Computed values

- chalcopyrite silver aluminum telluride, Mo incorporated on the Ag sublattice (Mo_{Ag}), site fraction 1/8: HSE (remark: doubtful: it includes the strain energy of another functional's geometry) substitution energy E_sub 2.7 eV